Simulation summary

SiGe etching by aqueous HF<sub>2</sub>⁻ plus NH<sub>4</sub>⁺ (cluster Ge(SiH<sub>3</sub>)(OH)<sub>2</sub>-SiH<sub>3</sub>, Ge-Si bond broken), 3 extra explicit H2O, [preassociated etchant] = 1 M, associative mechanism | ωB97M-V/SMD//B3LYP-D4 (remark: this method missed its lab check) | Gibbs free energy change from the separated reactants to the product complex at 25 °C -27.8 kJ/mol
F⁻-mediated splitting of SiH<sub>2</sub>F-GeH<sub>3</sub> (SiGe model cluster) at its Si–Ge bond under aqueous conditions, with 3 extra explicit water molecules and 1 M etchant, via an associative route | DLPNO-CCSD(T)/CBS//B3LYP-D4 plus ωB97M-V/SMD solvation (remark: this method missed its lab check) | Gibbs free energy change from the separated reactants to the product complex at 25 °C -85.8 kJ/mol
aqueous cleavage of the Si-C bond of Si(OH)3-C≡CH (a cluster model of a low-k film, as made or after a plasma) by F⁻, with 3 extra explicit water molecules and 1 M etchant, via an associative route | r2SCAN-D4/SMD//B3LYP-D4 (remark: this method missed its lab check) | Gibbs free energy change from the separated reactants to the product complex at 25 °C -34.7 kJ/mol
H<sub>3</sub>PO<sub>4</sub>-assisted water attack on the H-rich nitride or polysilazane model cluster SiH(NH<sub>2</sub>)<sub>2</sub>-NHSiH<sub>3</sub> in the aqueous phase with rupture of the Si–N bond, with 3 extra explicit water molecules and 1 M etchant, via an associative route | PBE0-D3(BJ)/SMD//B3LYP-D4 (remark: this method missed its lab check) | Gibbs free energy change from the separated reactants to the product complex at 25 °C -99.9 kJ/mol
aqueous cleavage of the Si-O bond of Si(CH2NH2)(OH)2-OSiH3 (a cluster model of a low-k film or a silane's monolayer) by water (helped by H3PO4), with 3 extra explicit water molecules and 1 M etchant, via an associative route | PBE0-D3(BJ)/SMD//B3LYP-D4 (remark: this method missed its lab check) | Gibbs free energy change from the separated reactants to the product complex at 25 °C -39.0 kJ/mol
OH⁻-mediated Si–N bond breaking in the Si(NH<sub>2</sub>)<sub>2</sub>F-NHSiH<sub>3</sub> cluster model of silicon nitride in water, with 3 extra explicit water molecules and 1 M etchant, via an associative route | LC-ωPBE-D3(BJ)/SMD//B3LYP-D4 (remark: this method missed its lab check) | Gibbs free energy change from the separated reactants to the product complex at 25 °C -20.6 kJ/mol
Si–O bond-breaking step in the wet etching of SiO<sub>2</sub> (modeled by the Si(OH)<sub>3</sub>-OSi(OH)<sub>3</sub> cluster) by CH3COOH(aq), with 3 extra explicit water molecules and 1 M etchant, via an associative route | PBE0-D3(BJ)/SMD//B3LYP-D4 (remark: this method missed its lab check) | Gibbs free energy change from the separated reactants to the product complex at 25 °C 38.5 kJ/mol
splitting of the germanium model compound GeH(OH)<sub>2</sub>-GeH<sub>3</sub> at the Ge-Ge bond by the HF<sub>2</sub>⁻ anion in water, with 3 extra explicit water molecules and 1 M etchant, via an associative route | ωB97M-V/C-PCM//B3LYP-D4 (remark: this method missed its lab check) | Gibbs free energy change from the separated reactants to the product complex at 25 °C -21.0 kJ/mol
HF<sub>2</sub>⁻-mediated Si–N bond breaking in the Si(NH<sub>2</sub>)(OH)<sub>2</sub>-NHSiH<sub>3</sub> cluster model of silicon nitride in water, with 3 extra explicit water molecules and 1 M etchant, via an associative route | ωB97M-V/SMD//B3LYP-D4 (remark: this method missed its lab check) | Gibbs free energy change from the separated reactants to the product complex at 25 °C -47.5 kJ/mol
AlN etching by aqueous HF<sub>2</sub>⁻ plus NH<sub>4</sub>⁺ (cluster Al(OH)<sub>2</sub>(H<sub>2</sub>O)-NHAl(OH)<sub>2</sub>(H<sub>2</sub>O), Al-N bond broken), 3 more waters included explicitly, 1 mol dm⁻³ etchant with its components already associated, metal first takes up the new ligand | LC-ωPBE-D3(BJ)/SMD//B3LYP-D4 (remark: this method missed its lab check; includes the metal's uptake of water; the metal may hold too few waters; forms with a further bridge, which can be much lower, were left out) | Gibbs free energy change from the separated reactants to the product complex at 25 °C -93.0 kJ/mol
peracetic acid-mediated oxidation of the Si–H bond of Si(GeH<sub>3</sub>)<sub>2</sub>(OH)-H (a molecular model of SiGe) in water, microsolvated by 3 additional H2O, c(etchant) = 1 mol/L, oxidation in multiple steps | r2SCAN-D4/SMD//B3LYP-D4 (remark: this method missed its lab check) | Gibbs free energy change from the separated reactants to the product complex at 25 °C -417.9 kJ/mol
cleavage of the Si-N bond in Si(NHSiH<sub>3</sub>)<sub>2</sub>F-NHSiH<sub>3</sub> (Si3N4 cluster model) by aqueous HF in the presence of acetic acid, 3 extra explicit H2O, [preassociated etchant] = 1 M, associative mechanism | ωB97M-V/SMD//B3LYP-D4 (remark: this method missed its lab check) | Gibbs free energy change from the separated reactants to the product complex at 25 °C -36.3 kJ/mol
Si-N bond breaking by H2O, with assistance from H<sub>3</sub>PO<sub>4</sub>, in the water-solvated Si(NH<sub>2</sub>)<sub>3</sub>-NHSi(CH<sub>3</sub>)<sub>3</sub> cluster model of SiCN, with 3 extra explicit water molecules and 1 M etchant, via an associative route | ωB97M-V/C-PCM//B3LYP-D4 (remark: this method missed its lab check) | Gibbs free energy change from the separated reactants to the product complex at 25 °C -101.0 kJ/mol
the aqueous cleavage of the B-N bond of B(NH2)(OH)-NHB(NH2)2 (a cluster model of boron nitride) by F⁻, 3 further explicit waters, etchant at 1 mol/L, associative path | ωB97M-V/C-PCM//B3LYP-D4 (remark: this method missed its lab check) | Gibbs free energy change from the separated reactants to the product complex at 25 °C 34.6 kJ/mol
aqueous cleavage of the Si-O bond of Si(OH)3-OCH3 (a cluster model of deposited SiO2) by water, model with 3 extra explicit waters, reacting associatively in pure water | ωB97M-V/SMD//B3LYP-D4 (remark: this method missed its lab check) | Gibbs free energy change from the separated reactants to the product complex at 25 °C 9.6 kJ/mol
gallium silicate model compound Si(OH)<sub>3</sub>-OGa(OH)<sub>2</sub>(H<sub>2</sub>O) undergoing neutral Si–O hydrolysis in aqueous medium, model with 3 extra explicit waters, reacting associatively in pure water | ωB97M-V/SMD//B3LYP-D4 (remark: this method missed its lab check; includes the metal's uptake of water; the metal may hold too few waters; forms with a further bridge, which can be much lower, were left out) | Gibbs free energy change from the separated reactants to the product complex at 25 °C 5.2 kJ/mol
OH⁻-induced Si–Si cleavage of Si(SiH<sub>3</sub>)<sub>2</sub>(OH)-SiH<sub>3</sub> in water (cluster model for Si), with 3 extra explicit water molecules and 1 M etchant, via an associative route | DLPNO-CCSD(T)/CBS//B3LYP-D4 plus ωB97M-V/SMD solvation (remark: this method missed its lab check) | Gibbs free energy change from the separated reactants to the product complex at 25 °C -91.4 kJ/mol
the aqueous cleavage of the Si-Ge bond of Si(GeH3)2F-GeH3 (a cluster model of SiGe) by F⁻, 3 further explicit waters, etchant at 1 mol/L, associative path | ωB97M-V/SMD//B3LYP-D4 (remark: this method missed its lab check) | Gibbs free energy change from the separated reactants to the product complex at 25 °C -73.8 kJ/mol
the aqueous cleavage of the Si-O bond of SiF2-O in the ring SiF2O(SiH2O)3 (a cluster model of SiO2) by water, 3 further explicit waters, in pure water, associative path | PBE0-D3(BJ)/SMD//B3LYP-D4 (remark: this method missed its lab check) | Gibbs free energy change from the separated reactants to the product complex at 25 °C 20.1 kJ/mol
the aqueous cleavage of the Si-N bond of Si(OH)3-N(SiH3)2 (a cluster model of silicon nitride) by HF2⁻, 3 further explicit waters, etchant at 1 mol/L, associative path | ωB97M-V/SMD//B3LYP-D4 (remark: this method missed its lab check) | Gibbs free energy change from the separated reactants to the product complex at 25 °C -29.6 kJ/mol
the aqueous cleavage of the Si-N bond of SiF3-NH2 (a cluster model of silicon nitride) by HF with H3O⁺, 3 further explicit waters, etchant at 1 mol/L, its parts already together, associative path | ωB97M-V/SMD//B3LYP-D4 (remark: this method missed its lab check) | Gibbs free energy change from the separated reactants to the product complex at 25 °C -105.3 kJ/mol
the aqueous cleavage of the Si-Ge bond of SiF3-GeH3 (a cluster model of SiGe) by HF2⁻, 3 further explicit waters, etchant at 1 mol/L, associative path | ωB97M-V/C-PCM//B3LYP-D4 (remark: this method missed its lab check; a structure keeps a stray imaginary mode) | Gibbs free energy change from the separated reactants to the product complex at 25 °C -141.2 kJ/mol
aqueous cleavage of the Ge-S bond of Ge(OH)3-SGeH3 (a cluster model of sulfur-passivated germanium) by H2O2 (keeping its O-O bond), with 3 extra explicit water molecules and 1 M etchant, via an associative route | ωB97M-V/C-PCM//B3LYP-D4 (remark: this method missed its lab check) | Gibbs free energy change from the separated reactants to the product complex at 25 °C 49.7 kJ/mol
splitting of WO<sub>2</sub>(OH)-OWO<sub>2</sub>OH (WO<sub>3</sub> model cluster) at the W–O bond by H<sub>2</sub>O<sub>2</sub> (its O–O bond remaining unbroken) under aqueous conditions, explicit solvation by 3 further H2O, 1 mol dm⁻³ etchant, mechanism in which the metal first coordinates the new ligand | PBE0-D3(BJ)/SMD//B3LYP-D4 (remark: this method missed its lab check; includes the metal's uptake of water; the metal may hold too few waters; forms with a further bridge, which can be much lower, were left out) | Gibbs free energy change from the separated reactants to the product complex at 25 °C -17.3 kJ/mol
F⁻-mediated splitting of SiH<sub>3</sub>-GeH<sub>3</sub> (SiGe model cluster) at its Si–Ge bond under aqueous conditions, with 3 extra explicit water molecules and 1 M etchant, via an associative route | r2SCAN-D4/SMD//B3LYP-D4 (remark: this method missed its lab check) | Gibbs free energy change from the separated reactants to the product complex at 25 °C -17.4 kJ/mol
aqueous cleavage of the Si-H bond of Si(SiH3)(PH2)(OH)-H (a cluster model of silicon with phosphorus) by OH⁻, with 3 extra explicit water molecules and 1 M etchant, via an associative route | r2SCAN-D4/SMD//B3LYP-D4 (remark: this method missed its lab check) | Gibbs free energy change from the separated reactants to the product complex at 25 °C -96.0 kJ/mol
the aqueous cleavage of the Si-O bond of Si(OSiH3)(OH)2-OSiH3 (a cluster model of SiO2) by H2O2 (keeping its O-O bond), 3 further explicit waters, etchant at 1 mol/L, associative path | ωB97M-V/SMD//B3LYP-D4 (remark: this method missed its lab check) | Gibbs free energy change from the separated reactants to the product complex at 25 °C 50.3 kJ/mol
the aqueous cleavage of the P-O bond of PH(O)(OCH2CH3)-OCH2CH3 by acid hydrolysis with H3O⁺, 3 further explicit waters, etchant at 1 mol/L, associative path | r2SCAN-D4/SMD//B3LYP-D4 (remark: this method missed its lab check; a structure keeps a stray imaginary mode; probably too high, as the hydronium must stay beside the bond) | Gibbs free energy change from the separated reactants to the product complex at 25 °C 9.5 kJ/mol
the aqueous cleavage of the Ga-As bond of GaCl2(H2O)-AsH2 (a cluster model of GaAs) by H3PO4, 3 further explicit waters, etchant at 1 mol/L, a path on which the metal first binds the new group | ωB97M-V/SMD//B3LYP-D4 (remark: this method missed its lab check; includes the metal's uptake of water; the metal may hold too few waters) | Gibbs free energy change from the separated reactants to the product complex at 25 °C -10.1 kJ/mol
F⁻-mediated splitting of TiF<sub>3</sub>-OTi(OH)<sub>3</sub> (TiO<sub>2</sub> model cluster) at its Ti–O bond under aqueous conditions, explicit solvation by 3 further H2O, 1 mol dm⁻³ etchant, mechanism in which the metal first coordinates the new ligand | r2SCAN-D4/SMD//B3LYP-D4 (remark: this method missed its lab check; includes the metal's uptake of water; the metal may hold too few waters; forms with a further bridge, which can be much lower, were left out) | Gibbs free energy change from the separated reactants to the product complex at 25 °C -37.5 kJ/mol
aqueous cleavage of the Si-Si bond of SiH(NH2)2-SiH3 (a cluster model of silicon-rich nitride) by OH⁻, with 3 extra explicit water molecules and 1 M etchant, via an associative route | PBE0-D3(BJ)/SMD//B3LYP-D4 (remark: this method missed its lab check) | Gibbs free energy change from the separated reactants to the product complex at 25 °C -83.3 kJ/mol
acid attack by aqueous H<sub>3</sub>O⁺ on the silicon nitride model cluster Si(NH<sub>2</sub>)<sub>2</sub>F-NHSiH<sub>3</sub> with hydrolysis of its Si–N bond, no further explicit waters, etchant at 1 mol/L, associative path | DLPNO-CCSD(T)/CBS//B3LYP-D4 plus ωB97M-V/SMD solvation (remark: this method missed its lab check; with so few waters the separated reactants lie too high, so the etchant seems too reactive) | Gibbs free energy change from the separated reactants to the product complex at 25 °C -84.5 kJ/mol